We ran TASK on r2SCAN geometries on C-doped InP (F-43m, 3.1×10²⁰ cm⁻³, 1.56% of In sites substituted) (periodic array of neutral dopants, undoped r2SCAN+rVV10 lattice, site symmetry 3m, no SOC) (remark: not checked against measurements; another form is close in energy, and other methods may prefer it) and found that its calculated mean energy of the minority-spin C p level in the gap (above the valence band edge) is 1.37 eV, its calculated bottom of the minority-spin C p level in the gap (above the valence band edge) is 1.36 eV, its calculated top of the minority-spin C p level in the gap (above the valence band edge) is 1.40 eV, its filling of the minority-spin C p level in the gap is 0.0 % and its share on C of the minority-spin C p level in the gap is 30 %.